Computed values

Within PBEsol, Mn incorporated on the Ir sublattice (Mn$_{\mathrm{Ir}}$) (next to 12 Ir) in RuIr$_7$ (Fm$\bar{3}$m) (1 in every 28 substituted) is found to have a substitution energy of -0.49 eV.

Within PBEsol, In5Al3As8 (Pm) is found to have a computed widest gap near the Fermi level of 0.315 eV and a computed gap between filled and empty levels of 0.315 eV.

Within HSE06, YTi$_2$Rh$_3$ (P4/mmm) (remark: doubtful: it includes the strain energy of another functional's geometry) is found to have an energy of formation of -0.98 eV per atom.

Ag incorporated on the Ni sublattice (Ag$_{\mathrm{Ni}}$) (site 2 of 2) in Co$_3$Ni$_4$ (I4/mmm) (with 25% silver) was studied in PBEsol, where its density of states within about 0.4 eV of the Fermi level equals 1.121 states/eV per atom, its spin polarisation near the Fermi level equals -65.64 %, its net spin moment of the cell equals 6.794 μB and its largest spin moment on one atom equals 1.730 μB.

Ca$_2$WO$_3$F$_4$ (Cc) was studied in PBEsol (remark: doubtful), where its hole mass (harmonic mean over directions) equals 6.915 m_e.

Within r2SCAN, Al$_2$GaP$_2$As (Imm2) is found to have a lattice constant a of 3.915 Å, a lattice constant b of 3.915 Å, a lattice constant c of 16.58 Å, a density of 3.404 g/cm³, a mean distance to the nearest neighbour of 2.387 Å and a shortest distance between two atoms of 2.375 Å.

Within HSE06, CsRbCd$_2$P$_2$ (P$\bar{3}$m1) is found to have a computed widest gap near the Fermi level of 0.991 eV and a computed gap between filled and empty levels of 0.991 eV.

Within HISS+SOC, a (001) film of ZrAgAl (about 11 Å thick (on the ordered crystal's own axes), with Au for the outermost Ag) is found to have a density of states within about 0.2 eV of the Fermi level of 0.366 states/eV per atom.